First-principles data

a-In–Ga–Zn–O with cation ratio In:Ga:Zn = 1:3:6, O atom (of those within 4 Å) whose 1s level changes most at an O vacancy holding one H (charge +1) by LAK on r2SCAN geometries (remark: such values missed their lab check; a learned potential made the glass; some sites include a lasting rearrangement of the glass) -> size of the quadrupole coupling C_Q of ¹⁷O (mean over 12 sites) 3.74 MHz, size of the quadrupole coupling C_Q of ¹⁷O (lowest of 12 sites) 1.73 MHz, size of the quadrupole coupling C_Q of ¹⁷O (highest of 12 sites) 5.43 MHz, scatter (1σ) of the size of the quadrupole coupling C_Q of ¹⁷O (over 12 sites) 1.21 MHz
low quartz (silicon(IV) oxide), Au replacing Si by DD-RSH-CAM (remark: this charge state isn't settled) -> distance from the Au atom to its nearest neighbour, O (charge -5) 2.16 Å, displacement of the Au atom from the lattice site (charge -5) 0.81 Å
SiF2I* → SiF2* + I* on the Si-terminated tetragonal WSi2(112) surface by rev-vdW-DF2 (remark: this method missed its lab check; the saddle has no imaginary mode on a rigid slab; the surface itself rearranges) -> activation barrier from the adsorbed reactant 0.06 eV
two-atom system of uncharged Be and Sr in free space, lowest electronic state located, positive if the negative end points away from Sr by scalar-relativistic r2SCAN -> dipole moment (0.1 Å apart) 0.57 D, dipole moment (0.125 Å apart) 0.46 D, dipole moment (0.15 Å apart) 0.39 D, dipole moment (0.2 Å apart) 0.39 D, dipole moment (0.25 Å apart) 0.48 D, dipole moment (0.3 Å apart) 0.41 D
amorphous InGaO_x with In/Ga = 3/1 (atomic ratio) by DD-RSH-CAM (Thomas-Fermi range) (remark: a learned potential made the glass; this method's gaps are too wide, to judge by measurements; larger cells give narrower gaps) -> computed gap with tail states 3.71 eV
Ru(EtCp)2 adsorbed on bare Ru(0001), associative (non-dissociative) adsorption at 0.99 nm⁻² by r2SCAN+rVV10 (remark: this method missed its lab check; at best metastable, as a reacted form is lower in r2SCAN+rVV10) -> adsorption energy (negative if bound) -1.70 eV
a-InGaZnO4 functionalized with OH at 6.9 groups/nm², adsorbed product of the step O-H* + ZnEt2 → O-ZnEt* + C2H6, coverage 0.86 × 10¹⁴ cm⁻² by r2SCAN on r2SCAN+rVV10 geometries (remark: one small patch, and a learned potential made the glass; the surface is metastable, as it has a lower form; the product may have lower forms) -> shift of the vacuum level by the adsorbate (relative to the adsorbate-free surface) 0.12 eV
β-phase Si3N4(0001) covered by 6.0 OH and 6.0 NH per nm², full inhibitor layer of (dimethylamino)trimethylsilane (bound by SiMe3(NMe2) + H* → SiC3H9* + C2H7N), surface cell area 1.50 nm², 2.0 molecules nm⁻² by HSE06-D3(BJ)//r2SCAN+rVV10 (remark: r2SCAN+rVV10 missed its lab check on layers' densities and losses; the slab has a lower form) -> mean reaction energy per molecule -1.14 eV, reaction energy of putting back the most weakly held molecule -1.29 eV
reaction SeO3(g) + e⁻ → SeO2⁺(g) + O⁻(g) + e⁻ by CCSD(T)//ωB97X-D3(BJ) (remark: not checked against measurements) -> thermochemical threshold energy at 0 K 12.40 eV
elemental silicon, Zr interstitial, charge +2, spin 1, about C3v symmetry, nucleus: Si with 4 Si at 2.34 to 2.46 Å and 1 Zr at 2.85 Å, 2.85 Å from the atom with the most spin, mean of 3 alike by PBEsol on HSE06 geometries (remark: the isotropic part lacks core polarization) -> isotropic ²⁹Si hyperfine coupling a -3.06 MHz, axial ²⁹Si hyperfine coupling b (A∥ = a + 2b) -5.13 MHz
post-reaction complex of the abstraction RhF6 + SiH3 → RhF5 + SiH3F in the gas phase, triplet spin state by ωB97X-D3(BJ) -> Rh-F distance (bond that the reaction breaks) 2.11 Å, Rh-F Mayer bond order (bond that the reaction breaks) 0.27, Si-F distance (bond that the reaction forms) 1.68 Å, Si-F Mayer bond order (bond that the reaction forms) 0.76
amorphous Al2O3 with 7.2 OH per nm², H2 adsorbed on a full inhibitor layer of CF3COOH (bound by CF3COOH + OH* → C2O2F3* + H2O; 3.6 per nm²), 1.11 nm² cell, gas at 10 Pa by transition-state theory on r2SCAN+rVV10 (remark: this method missed its lab check on layers' densities and losses; one patch of a glass that a learned potential made; the slab has a lower form) -> log10 of the equilibrium fractional coverage by the intact molecule, ignoring reactions (250 °C) -8.0
vapor-phase conversion of MoO2Br2 and SiH2I2 into MoO2BrI and SiH2BrI by exchange of ligands by transition-state theory with Eckart tunneling on CCSD(T)//ωB97X-D3(BJ) (remark: not checked against measurements; its basis overbinds saddles with such heavy atoms, so the barrier is probably too low) -> log10 of the rate constant in cm³ molecule⁻¹ s⁻¹ (100 °C, high-pressure limit) -28.2, log10 of the rate constant in cm³ molecule⁻¹ s⁻¹ (200 °C, high-pressure limit) -25.5, log10 of the rate constant in cm³ molecule⁻¹ s⁻¹ (300 °C, high-pressure limit) -23.8, log10 of the rate constant in cm³ molecule⁻¹ s⁻¹ (400 °C, high-pressure limit) -22.5
InAs (F-43m) at a substitutional Si doping level of 5.6×10²⁰ cm⁻³ (In-site dopant fraction x = 3.12%), ordered doping with neutral centers, lattice parameters constrained to undoped r2SCAN+rVV10 values, excluding spin-orbit coupling by r2SCAN (remark: not checked against measurements; the sampled k-points may miss some valleys) -> Fermi level above the conduction band edge (undoped host with as many electrons in jellium) 1.312 eV
Cu(111) (clean) vs. a-Ta2O5 (4.7 OH nm⁻²), initial uptake of HfCl4 after the inhibitor bis(dimethylamino)dimethylsilane (100 Pa; a layer with a one-molecule gap in each cell wherever it stays), gas-phase precursor at a pressure of 10 Pa by transition-state theory on r2SCAN+rVV10 (no better than guessing on published processes) (remark: this method missed its lab check on sticking probabilities; first steps on ideal surfaces, not a film's selectivity; one patch of a glass that a learned potential made; the limits are for a further step that takes 1 s or no time; the slab has a lower form; this approach missed its lab check on selectivity) -> lower limit of log10 of the uptake rate on Cu(111) over that on Ta2O5 (150 °C) -1.9, upper limit of log10 of the uptake rate on Cu(111) over that on Ta2O5 (150 °C) 1.1
amorphous In-Ga-Zn oxide (In:Ga:Zn = 3:1:2), In atom (bonded to 5 O and 1 H; to 6 O without the defect; 2.10 Å from the defect) at an O vacancy holding one H (charge +1; as H on metal; the missing O was bonded to 2 In, 1 Ga and 1 Zn; nearest metals Zn at 1.8 Å, In at 2.0 Å, In at 2.1 Å, Ga at 2.8 Å and Ga at 3.5 Å) by r2SCAN (remark: not checked against measurements; a learned potential made the glass; without the cell's charged background, about 0.2 eV higher per unit of positive charge; with the core hole its sign may differ) -> initial-state In 1s binding-energy shift (relative to its element's mean in the defect-free film) 0.09 eV, initial-state In 1s binding-energy shift (relative to the same atom without the defect) 0.22 eV